Compound  System  Method  Remark  Equilibrium defect charge for any Fermi-level position within the band gap of monolayer WSe2 [e]
near-interfacial O_i defect in the a-HfO2/single-layer WSe2 heterostructure  z = 6.8 Å into a-HfO2 (z = 0 at interface 2), bonding neighbors: q = 0, 2 Hf + 1 O, and q = -2, 3 Hf  HISS  one site in one model; shallow levels aren't counted; its depth differs with its charge  -2
O vacancy near the interface of amorphous Al2O3 on monolayer WSe2  within a-Al2O3, 4.1 Å beyond interface 1, first shell of 4 Al  r2SCAN+rVV10  one site in one model; shallow levels aren't counted; includes a wider rearrangement of the stack; a lower structure may be missing  2